parallel-stacked bilayer InSe halfway between the AbbA BccB and AbbA CaaC stackings, stacking order: bottom → top, anions: uppercase | rev-vdW-DF2 (remark: not checked against measurements; sensitive to the choice of valence shells) | energy relative to AbbA BccB stacking 19.81 meV per unit cell | interlayer spacing between the facing atomic planes 3.151 Å
1T-HfS2 monolayer, free-standing, with one top-side S point vacancy and one Cu atom, adsorption site on approach from below | r2SCAN+rVV10 (remark: this method missed its lab check) | height above the sheet's mid-plane -1.59 Å
bare Cu(111) surface, reaction [C4H9S]* + CoCp2 → C5H5* + [C4H9S]Co(C5H5) (CoCp2 = bis(cyclopentadienyl)cobalt) at a full inhibitor layer of butanethiol (bound by BuSH → C4H9S* + ½ H2; 6.1 per nm²), less one molecule per cell,, lateral cell area: 1.48 nm² | r2SCAN+rVV10 (remark: an inhibitor lifts off the surface, over an unknown barrier; an unconfirmed saddle) | Bader charge of the reacting Cu atom at the transition state 0.08 e | Bader charge of the reacting S atom at the transition state -0.46 e | Bader charge of the reacting Co atom at the transition state 0.94 e
gas-phase reaction WO2I2 + H2 → WO2HI + HI | transition-state theory on ωB97M(2)//PBE0-D3(BJ) (remark: not checked against measurements) | log10 of the rate per molecule in s⁻¹ under 100 Pa of the co-reactant (200 °C) -12.8 | log10 of the rate per molecule in s⁻¹ under 100 Pa of the co-reactant (300 °C) -9.9 | log10 of the rate per molecule in s⁻¹ under 100 Pa of the co-reactant (400 °C) -7.8
bare Ru(0001), reaction CoCp(CO)2 → C7H4CoO2* + H* (by C-H scission; CoCp(CO)2 = dicarbonyl(cyclopentadienyl)cobalt) at a full inhibitor layer of butanethiol (bound by BuSH → C4H9S* + ½ H2; 5.7 per nm²), less one molecule per cell,, 1.57 nm² cell, gas at 10 Pa | transition-state theory on r2SCAN+rVV10 (remark: not checked against measurements; with estimated vibrations) | Arrhenius activation energy of the reaction from the adsorbed state (250 °C) 0.63 eV | log10 of the prefactor of the reaction from the adsorbed state in s⁻¹ (250 °C) 11.6 | log10 of the rate constant of the reaction from the adsorbed state in s⁻¹ (250 °C) 5.5 | log10 of the reverse rate constant in s⁻¹ (250 °C) 7.9 | log10 of the reaction probability per collision (250 °C) -6.5
α-quartz silicon dioxide in P3_221, vacancy–hafnium complex (V_O–Hf_Si), in the q = 0 charge state | r2SCAN meta-GGA (remark: the vacancy's electrons may be shared out unevenly) | Bader charge of Si (one atom 2.1 Å from the defect's centre) 1.99 e | Bader charge of O (mean over 2 atoms 2.2 Å from the defect's centre) -1.42 e | Bader charge of O (one atom 2.3 Å from the defect's centre) -1.43 e | Bader charge of O (one atom 3.0 Å from the defect's centre) -1.62 e | Bader charge of O (one atom 3.2 Å from the defect's centre) -1.62 e | Bader charge of O (mean over 2 atoms 3.3 Å from the defect's centre) -1.62 e
isolated Pt adatom on a free-standing β-As monolayer | r2SCAN+rVV10 (remark: the same atoms are lower as another defect; depends on the cell's size; not checked against measurements) | formation energy when neutral (from fcc Pt) 2.07 eV
hexagonal MoP (molybdenum monophosphide) in P-6m2, isolated 3.98 nm thick (0001) slab, 25 atomic layers, symmetric Mo termination | PBEsol on rescaled r2SCAN geometries (remark: not checked against measurements) | excess energy over the bulk crystal (0 K, surplus atoms referred to Mo metal) 0.156 eV/atom | excess energy per nominal surface area (0 K, surplus atoms referred to Mo metal) 3.49 J/m²
polar orthorhombic (Pca21) Hf0.5Zr0.5O2 with Ce on 12.5% of the cation sites, (001) film at -2% biaxial strain, one quasi-random Hf14Zr14Ce4O64 cell | DFT-LDA (remark: not checked against measurements) | mean static permittivity (at fixed strain) 24.4 | static permittivity normal to the film (at fixed strain) 27.3 | mean optical permittivity 5.67 | static permittivity along the long axis a (at fixed strain) 20.9 | static permittivity along b (at fixed strain) 25.1 | static permittivity along the polar axis c (at fixed strain) 27.3
SiH3F* on tetragonal MoSi2(110) (Mo/Si termination) | optB88-vdW//rev-vdW-DF2 (remark: the same calculation in rev-vdW-DF2 missed its lab check) | adsorption energy (negative if bound) -1.21 eV | formation energy (against HF(g), SiH4(g) and H2(g)) -2.37 eV
Mg + Hf system (two neutral atoms in free space), for the lowest-energy unrestricted determinant found | scalar-relativistic r2SCAN | net number of unpaired spins (2.2 Å apart) 4
an isolated pair of neutral Cs and Os atoms, lowest electronic state found, relative to the separate atoms | scalar-relativistic MP2 (remark: not checked against measurements) | interaction energy (0.45 Å apart) 6115.2 eV | interaction energy (0.5 Å apart) 4405.9 eV | interaction energy (0.6 Å apart) 2452.4 eV | interaction energy (0.7 Å apart) 1418.1 eV | interaction energy (0.8 Å apart) 845.7 eV | interaction energy (0.9 Å apart) 525.7 eV